Simulation summary

Within r2SCAN, Mo diffusing by the vacancy mechanism in ruthenium monosilicide (RuSi) [Pm-3m] (on Si's site, paired with a vacancy of Si) (remark: not checked against measurements) is found to have a solute-vacancy binding energy (positive if they attract) of 0.18 eV.

a short-circuited W(110)/Hf0.5Zr0.5O2(001)/W(110) capacitor with a polar Pca2_1 film (8 cation planes thick, ordered alloy, bcc W strained to fit the film, abrupt single-domain model, polarization counted from cubic fluorite, with Sr in place of all the outermost cations and 1 O removed for each outermost cation at its top interface) was studied in TASK on r2SCAN+rVV10 geometries (remark: not checked against measurements; such voltages were far off in lab checks, mostly with the wrong sign), where its built-in voltage (top electron barrier minus bottom, at zero displacement field) equals -0.27 V.

Within r2SCAN on r2SCAN+rVV10 geometries, a free-standing La2O3 (10-10) thin film of 4 cation layers (hexagonal, P-3m1) (indexed on a 3.9 × 3.9 × 6.1 Å cell, 2×1 cell, with 2 H2O taken up on each face per 48 Å² cell) (remark: the same calculation in r2SCAN+rVV10 missed its lab check) is found to have a surface energy (mean of both faces, relative to the crystal and free H2O at 0 K) of 0.0 J/m2.

Within r2SCAN+rVV10, the reaction 1/2 S2(g) → S(surface) on (010) surface of NiSi (indexed in Pnma with b as the shortest axis), initially clean, following adsorption of 14.2 sulfur atoms per nm² (1.13 nm² cell) (remark: not checked against measurements; a rebuilt layer, which a real surface needn't reach; the starting surface has a lower form) is found to have a mean reaction energy (from zero up to this coverage) of -1.95 eV and a mean reaction energy (from 10.6 per nm² up to this coverage) of -1.68 eV.

Within HSE06, a Ge atom (bonded to 4 Ge at 2.45 to 2.78 Å; 4.4 Å from the defect's centre; 5.2 Å into the Ge from the interface) at interstitial H (charge -1; 7.8 Å into the Ge from the interface) in a stack of GeO2/Ge(001) interface (remark: one small model of the interface) is found to have an intrinsic-atomic-orbital (IAO) charge of Ge (ground state) of -0.12 e.

Within rev-vdW-DF2, CH3C(CH2)NH adsorbed on Hf/N-terminated HfN(100) (remark: this method missed its lab check) is found to have a formation energy (against CH4(g), NH3(g) and H2(g)) of 1.28 eV.

Within rev-vdW-DF2, the band of the S-H stretch of weakly hydrogen-bonded SH2 bonded to Zn (the lower in wavenumber of 2 such; one mode per cell) at the reacting site before the step S-H* + HfCl4 → S-HfCl3* + HCl on zinc-blende ZnS(110) slab bearing two intact H2S, one SH and one H for every three surface Zn atoms (1.2 nm² cell) is found to have a mean length of the stretching bonds of 1.385 Å.

An ordered monolayer of the phosphonic acid C11H25O4P (R-PO(OH)2 → RPO3H* + H*, R = 11-hydroxyundecyl, H* on a surface anion) on clean AlN(10-10) surface (3.24 molecules per nm², 1 per cell) was studied in BEEF-vdW on rev-vdW-DF2 geometries (remark: not checked against measurements; protons moved, so the layer isn't quite the equation's product), where its reaction energy per molecule (from the uncoated surface and the gas, negative if favourable) equals -7.03 eV.

Within r2SCAN, copper dialuminide (CuAl2) [I4/mcm] (C16 structure, in tension along [100], other stresses relaxed) is found to have a true tensile stress (at 1% tensile strain) of 1.71 GPa, a true tensile stress (at 2.5% tensile strain) of 4.04 GPa, a true tensile stress (at 5% tensile strain) of 7.33 GPa, a true tensile stress (at 7.5% tensile strain) of 10.8 GPa, a true tensile stress (at 8.1% tensile strain) of 11.3 GPa and a true tensile stress (at 8.8% tensile strain) of 11.6 GPa.

C incorporated on the O sublattice complexed with La incorporated on the Hf sublattice in hafnium oxide (HfO2) [Pca21] (in its lowest form at each charge) was studied in r2SCAN (remark: not checked against measurements), where its transition level above valence band (+1/0) equals 2.29 eV, its pressure coefficient of the transition level's height above the valence band (+1/0) equals 3 meV/GPa and its pressure coefficient of the transition level's depth below the conduction band (+1/0) equals 8 meV/GPa.

the titanium silicate model compound SiF3-OTi(OH)3 undergoing Si–O cleavage by HF2⁻ in aqueous medium (3 further explicit waters, etchant at 1 mol/L, associative path) was studied in ωB97M-V/C-PCM//B3LYP-D4 (remark: this method missed its lab check; includes the metal's uptake of water; the metal may hold too few waters; forms with a further bridge, which can be much lower, were left out), where its Gibbs energy of the reactant complex relative to the separated reactants (25 °C) equals -4.6 kJ/mol, its Gibbs energy of the first transition state relative to the separated reactants (Si-F forms and H transfer, 25 °C) equals 19.7 kJ/mol, its Gibbs energy of the first intermediate relative to the separated reactants (adduct, 25 °C) equals -33.7 kJ/mol, its Gibbs energy of the second transition state relative to the separated reactants (Si-F forms, 25 °C) equals -1.2 kJ/mol, its Gibbs energy of the second intermediate relative to the separated reactants (adduct, 25 °C) equals -55.7 kJ/mol and its Gibbs energy of the third transition state relative to the separated reactants (3 H transfers, 25 °C) equals 14.9 kJ/mol.

Within r2SCAN ΔSCF on HSE06 geometries, an O atom (bonded to 1 Al at 1.76 Å, 1 Zn at 2.00 Å and 1 In at 2.11 Å; 2.4 Å from the defect's centre; 1.8 Å into the amorphous InGa3Zn2O8 from the interface) at N on O's site with added H (charge +4; spin moment 2 μB; 0.4 Å into the amorphous InGa3Zn2O8 from the interface) in a stack of amorphous Al2O3 film on amorphous InGa3Zn2O8 (remark: atoms' shifts narrowly missed their lab check; one small model of the interface; the mean of any spin-split line; includes a wider rearrangement of the stack; an unsure alignment) is found to have a core-level O 1s binding-energy shift (relative to the same atom without the defect) of 0.70 eV.

the third intermediate in the aqueous cleavage of the Si-N bond of Si(NH2)3-NH2 (a cluster model of silicon nitride) by F⁻ (3 further explicit waters, etchant at 1 mol/L, associative path; at this point: adduct) was studied in ωB97M-V/SMD//B3LYP-D4, where its Si-N Wiberg bond order (bond to the leaving group) equals 0.41, its intrinsic atomic orbital charge on the central Si equals 1.76 e, its intrinsic atomic orbital charge on the leaving N equals -0.79 e and its Si-F Wiberg bond order (new bond) equals 0.47.

Within r2SCAN, Sn diffusing by the vacancy mechanism in purple plague (AuAl2) [Fm-3m] (on Al's site, paired with a vacancy of Al, rich limits set by the pure elements or spontaneous vacancies, ignoring other compounds) (remark: this method missed its lab check; diffusion in real samples may be far faster) is found to have an activation energy of diffusion with equilibrium vacancies (Au-rich) of 1.97 eV and an activation energy of diffusion with equilibrium vacancies (Al-rich) of 2.70 eV.

the gas-phase protolysis Al(NH2)Cl2 + NH3 → Al(NH2)2Cl + HCl was studied in collision-limit rate theory on PBE0-D3(BJ)//ωB97X-D3(BJ) (remark: the same calculation in ωB97M-V missed its lab check on rates; no saddle was found, and the real rate may be far lower; the pair may be trapped as a complex), where its log10 of an upper bound on the rate constant in cm³ molecule⁻¹ s⁻¹ (100 °C, high-pressure limit) equals -18.9, its log10 of an upper bound on the rate constant in cm³ molecule⁻¹ s⁻¹ (200 °C, high-pressure limit) equals -16.8, its log10 of an upper bound on the rate constant in cm³ molecule⁻¹ s⁻¹ (300 °C, high-pressure limit) equals -15.4 and its log10 of an upper bound on the rate constant in cm³ molecule⁻¹ s⁻¹ (400 °C, high-pressure limit) equals -14.4.

Within harmonic transition-state theory on RPBE//rev-vdW-DF2, the reaction CH3OH* → CH2OH* + H* on Mo(110) precovered with 3.6 PF3 per nm² (1.12 nm² cell) (remark: any barrier to entering the layer is left out) is found to have a log10 of the reaction probability per collision from the gas (300 °C, if the layer doesn't block it) of -7.7.

An In atom (bonded to 5 O; 2.83 Å from the defect) at an O vacancy holding one H (charge +1; as H on metal; the missing O was bonded to 3 In; nearest metals In at 2.2 Å, In at 2.5 Å, In at 2.6 Å, In at 2.8 Å and Ga at 3.0 Å) in amorphous oxide of In and Ga in the atomic ratio 3:1 was studied in r2SCAN (remark: such values missed their lab check, which had only other elements; a learned potential made the glass), where its quadrupole coupling C_Q of ¹¹⁵In equals 203 MHz and its field-gradient asymmetry η equals 0.84.

the reaction H2O* → OH* + H* on Ru(0001) precovered with 5.9 C2H5 per nm² (1.02 nm² cell) was studied in optB88-vdW//rev-vdW-DF2 (remark: the same calculation in rev-vdW-DF2 missed its lab check on clean surfaces' barriers), where its activation barrier from the adsorbed reactant equals 0.70 eV, its reverse activation barrier from the separately adsorbed products equals 1.08 eV and its energy of the transition state relative to the gas-phase reactant equals 0.46 eV.

a slab model of the tetragonal Hf0.5Zr0.5O2 (101) surface (P42/nmc, free-standing, 6 cation layers) (indexed on a 3.6 × 3.6 × 5.2 Å cell, Hf and Zr in alternate planes, bare, doped with 2 Sm for Hf and 1 O vacancy per 45 Å² cell, dopants in the second cation layer) was studied in one-shot HSE06 on r2SCAN+rVV10 orbitals and geometries (remark: not checked against measurements; the k-mesh can miss a band edge; 4f levels left out), where its ionisation energy (face near the dopants) equals 6.63 eV, its ionisation energy (far face) equals 7.89 eV, its electron affinity (face near the dopants) equals 1.56 eV, its electron affinity (far face) equals 2.82 eV and its calculated band gap (counting any surface states) equals 5.1 eV.

P at the coincidence boundary between Ru (0001) and TiN (001) (one solute atom per 1.01 nm², matched at 16:11 surface cells, rotated by 4.3°, TiN strained by 3.1% and -0.2%) was studied in RPBE (remark: not checked against measurements; an idealized interface, with no sites tried inside the TiN), where its segregation energy from a substitutional site in bulk Ru (negative if bound) (most stable site) equals -1.92 eV.

Within r2SCAN molecular dynamics, one impact of a neutral 50 eV Ar atom on NH2/NH-terminated β-Si3N4(0001) (6.0 and 6.0 nm⁻², respectively) (incident along the normal, aimed at a point 0.1 Å from the highest Si atom, on a line that passes 0.52 Å from H 0.9 Å above the top and 0.98 Å from N at the top, slab at 0 K, depths below the host's highest atom, negative above it) (remark: one trajectory, not a mean) is found to have a depth of the projectile (at 29.3 fs) of -0.01 Å, a depth of the projectile (at 31.8 fs) of 0.17 Å, a depth of the projectile (at 60 fs) of 0.09 Å, a depth of the projectile (at 93.5 fs) of -1.10 Å, a depth of the projectile (at 124.1 fs) of -2.27 Å and a depth of the projectile (at 155.5 fs) of -3.48 Å.

Within r2SCAN, Y2O3 [Ia-3] (bixbyite-type structure, in tension along [110], other stresses relaxed) is found to have a strain energy (at 1% tensile strain) of 0.8 meV/atom, a strain energy (at 2.5% tensile strain) of 5.0 meV/atom, a strain energy (at 5% tensile strain) of 19.2 meV/atom, a strain energy (at 7.5% tensile strain) of 41.4 meV/atom, a strain energy (at 10% tensile strain) of 70.4 meV/atom and a strain energy (at 12.5% tensile strain) of 104.9 meV/atom.

the surface reaction CH2NH2* → CH2* + NH2* on η2 CuAl(001) (Al/Cu termination, b < c < a setting) was studied in optB88-vdW//rev-vdW-DF2 (remark: the same calculation in rev-vdW-DF2 missed its lab check), where its activation barrier from the adsorbed reactant equals 1.51 eV.

Within r2SCAN+rVV10//rev-vdW-DF2, CH3CHNCH3* → CH3CNCH3* + H* on the Al-terminated NiAl(100) surface (remark: not checked against measurements) is found to have a reaction energy (each species adsorbed separately) of -0.14 eV.